Calculated properties

We ran r2SCAN meta-GGA on ScNbB$_{4}$ (space group P6/mmm) (wavelength: 633, thickness: 10) and found that its minimum plasma energy over polarizations is 3.63 eV, its principal plasma energy ratio ħω_p,mid/ħω_p,max is 1, its reflectivity R(λ = 633 nm) is 55 %, its localised surface plasmon Q factor (−ε$_{1}$/ε$_{2}$) for 633 nm light is 0.00, its CIELAB L* is 78 and its CIELAB a* is 0.00. We ran DFT (PBEsol) on LiPtAl$_{2}$ (space group Fm$\bar{3}$m) (wavelength: 800, thickness: 10) and found that its minimum plasma energy over polarizations is 7.01 eV, its principal plasma energy ratio ħω_p,mid/ħω_p,max is 1, its width of the transparency window above the lowest plasmon is 0.00 eV, its reflectivity R(λ = 800 nm) is 90 %, its localised surface plasmon Q factor (−ε$_{1}$/ε$_{2}$) for 800 nm light is 4.89 and its CIELAB L* is 53. We ran DFT (PBE) on BaSn$_{3}$ (space group Pm$\bar{3}$m) (wavelength: 532, thickness: 10) and found that its minimum plasma energy over polarizations is 4.28 eV, its reflectivity R(λ = 532 nm) is 77 %, its localised surface plasmon Q factor (−ε$_{1}$/ε$_{2}$) for 532 nm light is 1.40, its CIELAB L* is 91, its CIELAB a* is 1 and its colour coordinate b* is 0.00. We ran r2SCAN meta-GGA on CsRbAu (space group Pnma) and found that its minimum plasma energy over polarizations is 1.64 eV, its flat-surface solar absorptance is 61 %, its localised surface plasmon Q factor (−ε$_{1}$/ε$_{2}$) for 633 nm light is 1.65, its reflectivity R(λ = 633 nm) is 60 % and its visible light transmission (VLT) at 10 nm film thickness is 85 %. We ran r2SCAN meta-GGA on In7Ga3Sn (space group I4mm) and found that its minimum plasma energy over polarizations is 8.03 eV and its average interband ε$_{2}$ from 800 to 2500 nm is 83.9. When KHfSeS (space group P2$_{1}$/m) is calculated with r²SCAN+rVV10, the minimum plasma energy over polarizations is 1.00 eV, the flat-surface solar absorptance is 63 %, the localised surface plasmon Q factor (−ε$_{1}$/ε$_{2}$) for 633 nm light is 0.00, the reflectivity R(λ = 633 nm) is 12 % and the T$_{vis}$ (10 nm film) is 84 %. When Sr$_{2}$IrSiC$_{6}$ (space group P$\bar{6}$m2) (wavelength: 633, thickness: 10) is calculated with DFT (PBEsol), the minimum plasma energy over polarizations is 1.04 eV, the principal plasma energy ratio ħω_p,mid/ħω_p,max is 1, the reflectivity R(λ = 633 nm) is 64 %, the localised surface plasmon Q factor (−ε$_{1}$/ε$_{2}$) for 633 nm light is 1.15, the CIELAB L* is 73 and the CIELAB a* is 13. When Ca$_{3}$Ni$_{2}$ (space group I4/mmm) (wavelength: 633, thickness: 10) is calculated with r2SCAN meta-GGA, the minimum plasma energy over polarizations is 3.12 eV, the principal plasma energy ratio ħω_p,mid/ħω_p,max is 0.89, the reflectivity R(λ = 633 nm) is 53 %, the localised surface plasmon Q factor (−ε$_{1}$/ε$_{2}$) for 633 nm light is 0.46, the CIELAB L* is 73 and the CIELAB a* is 6. When SrCu$_{2}$As$_{2}$ (space group I4/mmm) is calculated with r2SCAN meta-GGA, the minimum plasma energy over polarizations is 4.67 eV, the flat-surface solar absorptance is 32 %, the localised surface plasmon Q factor (−ε$_{1}$/ε$_{2}$) for 800 nm light is 3.06, the reflectivity R(λ = 800 nm) is 69 %, the visible light transmission (VLT) at 10 nm film thickness is 60 % and the ΔR between polarizations at 800 nm is 66 points. We ran r²SCAN+rVV10 on YBiSe (space group P4/nmm) (wavelength: 633, thickness: 10) and found that its minimum plasma energy over polarizations is 0.55 eV, its reflectivity R(λ = 633 nm) is 33 %, its localised surface plasmon Q factor (−ε$_{1}$/ε$_{2}$) for 633 nm light is 0.00, its CIELAB L* is 68, its CIELAB a* is -7 and its colour coordinate b* is 2. We ran DFT (PBEsol) on KBa2Cu3P3 (space group P-6m2) (wavelength: 633, thickness: 10) and found that its minimum plasma energy over polarizations is 0.11 eV, its reflectivity R(λ = 633 nm) is 32 %, its localised surface plasmon Q factor (−ε$_{1}$/ε$_{2}$) for 633 nm light is 0.00, its CIELAB L* is 59, its CIELAB a* is 7 and its colour coordinate b* is -2. When Ba$_{3}$N (space group P6$_{3}$/mcm) (wavelength: 633, thickness: 10) is calculated with r2SCAN meta-GGA, the minimum plasma energy over polarizations is 2.23 eV, the localised surface plasmon Q factor (−ε$_{1}$/ε$_{2}$) for 633 nm light is 0.00 and the bandwidth of hyperbolic dispersion is 0.00 eV. When SrMgBiSb (space group P4/nmm) is calculated with r2SCAN meta-GGA, the minimum plasma energy over polarizations is 0.29 eV, the flat-surface solar absorptance is 52 %, the localised surface plasmon Q factor (−ε$_{1}$/ε$_{2}$) for 555 nm light is 0.00, the reflectivity R(λ = 555 nm) is 25 %, the visible light transmission (VLT) at 10 nm film thickness is 62 % and the ΔR between polarizations at 555 nm is 19 points. When SrNi2Ge2 (space group I4/mmm) (wavelength: 532, thickness: 10) is calculated with DFT (PBEsol), the minimum plasma energy over polarizations is 4.97 eV, the reflectivity R(λ = 532 nm) is 41 %, the localised surface plasmon Q factor (−ε$_{1}$/ε$_{2}$) for 532 nm light is 0.00, the CIELAB L* is 71, the CIELAB a* is 2 and the colour coordinate b* is -5. When Li$_{9}$Cu$_{5}$Si$_{5}$ (space group I$\bar{4}$) (wavelength: 532, thickness: 10) is calculated with DFT (PBEsol), the minimum plasma energy over polarizations is 6.13 eV, the principal plasma energy ratio ħω_p,mid/ħω_p,max is 1, the width of the transparency window above the lowest plasmon is 0.20 eV, the reflectivity R(λ = 532 nm) is 67 %, the localised surface plasmon Q factor (−ε$_{1}$/ε$_{2}$) for 532 nm light is 2.11 and the CIELAB L* is 87. When BaCa$_{2}$Au$_{4}$ (space group Immm) (wavelength: 633, thickness: 10) is calculated with DFT (PBE), the minimum plasma energy over polarizations is 3.20 eV, the reflectivity R(λ = 633 nm) is 56 %, the localised surface plasmon Q factor (−ε$_{1}$/ε$_{2}$) for 633 nm light is 0.42, the CIELAB L* is 78, the CIELAB a* is 0.00 and the colour coordinate b* is 10. We ran DFT (PBE) on ThSbTe (space group Immm) (wavelength: 633, thickness: 10) and found that its minimum plasma energy over polarizations is 0.44 eV, its width of the transparency window above the lowest plasmon is 0.00 eV, its reflectivity R(λ = 633 nm) is 41 %, its localised surface plasmon Q factor (−ε$_{1}$/ε$_{2}$) for 633 nm light is 0.00, its CIELAB L* is 73 and its CIELAB a* is -3. We ran DFT (PBEsol) on ZrSb$_{2}$ (space group P4/nmm) (wavelength: 633, thickness: 10) and found that its minimum plasma energy over polarizations is 2.25 eV, its reflectivity R(λ = 633 nm) is 60 %, its localised surface plasmon Q factor (−ε$_{1}$/ε$_{2}$) for 633 nm light is 0.00, its CIELAB L* is 81, its CIELAB a* is 0.00 and its colour coordinate b* is 4. When SbBr$_{2}$ (space group I4/mcm) is calculated with r²SCAN+rVV10, the minimum plasma energy over polarizations is 0.57 eV, the flat-surface solar absorptance is 53 %, the localised surface plasmon Q factor (−ε$_{1}$/ε$_{2}$) for 633 nm light is 0.00 and the reflectivity R(λ = 633 nm) is 49 %. When GaSb$_{2}$O$_{6}$ (space group P4$_{2}$/mnm) is calculated with r2SCAN meta-GGA, the minimum plasma energy over polarizations is 2.95 eV, the flat-surface solar absorptance is 71 %, the localised surface plasmon Q factor (−ε$_{1}$/ε$_{2}$) for 633 nm light is 0.00, the reflectivity R(λ = 633 nm) is 3 %, the visible light transmission (VLT) at 10 nm film thickness is 95 % and the ΔR between polarizations at 633 nm is 2 points. When PbTi4Cl4 (space group P-3m1) is calculated with r2SCAN meta-GGA, the minimum plasma energy over polarizations is 0.02 eV, the flat-surface solar absorptance is 53 %, the localised surface plasmon Q factor (−ε$_{1}$/ε$_{2}$) for 633 nm light is 0.00, the reflectivity R(λ = 633 nm) is 40 % and the visible light transmission (VLT) at 10 nm film thickness is 31 %. We ran DFT (PBEsol) on SrZn$_{2}$ (space group Imma) (wavelength: 555, thickness: 10) and found that its minimum plasma energy over polarizations is 3.52 eV, its principal plasma energy ratio ħω_p,mid/ħω_p,max is 0.92, its reflectivity R(λ = 555 nm) is 66 %, its localised surface plasmon Q factor (−ε$_{1}$/ε$_{2}$) for 555 nm light is 0.68, its CIELAB L* is 85 and its CIELAB a* is 0.00. When Mg$_{2}$NiPd (space group Fm$\bar{3}$m) (wavelength: 633, thickness: 10) is calculated with DFT (PBEsol), the minimum plasma energy over polarizations is 6.62 eV, the reflectivity R(λ = 633 nm) is 66 %, the localised surface plasmon Q factor (−ε$_{1}$/ε$_{2}$) for 633 nm light is 0.73, the CIELAB L* is 82, the CIELAB a* is 6 and the colour coordinate b* is 3. When Ba$_{2}$BiSnO$_{6}$ (space group Fm$\bar{3}$m) is calculated with r2SCAN meta-GGA, the minimum plasma energy over polarizations is 2.89 eV, the flat-surface solar absorptance is 72 % and the visible light transmission (VLT) at 200 nm film thickness is 31 %.